DFT results

* the gas-phase reaction SiHMe(OEt)2 + HF → SiHF(OEt)2 + CH4: PBE0-D3(BJ) (remark: not checked against measurements; the barrier from the reactants' complex may be much higher) HTS − ΣH(separated reactants) at 298 K, one step 120.9 kJ/mol, activation entropy ΔS‡ at 298 K and 1 bar, elementary step, referenced to the isolated reactants -163 J/(mol K)
* gas-phase reaction Mo(MeCp)(CO)(NO) + cyclo[NHSiH2NHSiH2] → MoH(cyclo[NSiH2NHSiH2])(MeCp)(CO)(NO), second reactant: a molecular model of a silazane ring of two Si; surface modeled: silicon nitride: PW6B95-D3(BJ)//ωB97X-D3(BJ) (remark: not checked against measurements; a structure keeps a stray imaginary mode) enthalpy of activation at 298 K (singlet pathway, from separated reactants) -17.0 kJ/mol
* gas-phase ligand-exchange reaction SiH(CH3)3 + Si2H6 → SiH2(CH3)2 + CH3SiH2SiH3: ωB97M-V//ωB97X-D3(BJ) (remark: not checked against measurements) enthalpy of activation at 298 K (singlet pathway, from separated reactants) 289.4 kJ/mol
* the gas-phase reaction ZrCp2(NMe2)2 → ZrCp2H(NMe2) + MeN=CH2: ωB97M-V//PBE0-D3(BJ) (remark: not checked against measurements) ΔH‡_298K for a single step 198.8 kJ/mol, one-step activation free energy at 298 K and 1 bar 201 kJ/mol, one-step activation free energy at 500 K and 1 bar 202 kJ/mol, one-step activation free energy at 700 K and 1 bar 205 kJ/mol